Computed values

Gd2WO6 (P212121) / r2SCAN (on a learned potential's structures, which DFT didn't relax again where its forces were small, with any size correction from that potential's own relaxations) / interstitial H migration barrier along the lowest-energy path 0.601 eV
Al<sub>4</sub>GeO<sub>8</sub> (C2/m, no. 12) / r2SCAN (on a learned potential's structures, which DFT didn't relax again where its forces were small, with any size correction from that potential's own relaxations) / interstitial H migration barrier along the lowest-energy path 0.857 eV
double perovskite barium magnesium tungstate (Fm-3m, no. 225), ion: H, by: interstitial, directions: 1 / r2SCAN (on a learned potential's structures, which DFT didn't relax again where its forces were small, with any size correction from that potential's own relaxations) / interstitial H migration barrier along the lowest-energy path 0.794 eV
Mg<sub>6</sub>GeO<sub>8</sub> (Fm-3m, no. 225) / r2SCAN (on a learned potential's structures, which DFT didn't relax again where its forces were small, with any size correction from that potential's own relaxations) / interstitial H migration barrier along the lowest-energy path 1.667 eV